Computed values

* titanite-type AlCaSiO$_{4}$F, Ge-for-Al substitution (Ge$_\text{Al}$), 1 in 6: PBEsol+U total spin moment m$_{s}$ of the cell 1 μB, maximum local spin moment 0.345 μB
* TaPd2 [Immm], (010) surface, 5.8 Å film: DFT (r2SCAN) nearest-neighbor distance averaged over all atoms 2.741 Å, geometric slab thickness excluding atomic radii 3.806 Å, minimum distance between any two atoms 2.702 Å